Calculations on a Li interstitial in baddeleyite-type HfO2 (N↑ − N↓ equivalent to 1 μB at q = 0 and 0 μB at q = -1) with HSE06 (remark: one charge is never the lowest (negative U); such barriers missed their lab check, and real ones can be far lower) yield a classical barrier for electron capture at charge state 0 (configuration-coordinate diagram) of 0.07 eV and a ΔEb for e⁻ capture (Marcus), initial charge state 0 of 0.07 eV.